Simulation summary

compound & space group & system & theory & result \\
\hline
tetragonal MgCs2H2F2 & I4/mmm & +3% uniaxial strain along [001], other dimensions held & HSE06@PBE & computed E_g 4.86 eV \\
TaSiCSn & P3m1 & - & DFT-PBE & volume per atom 17.0 Å³ per atom \\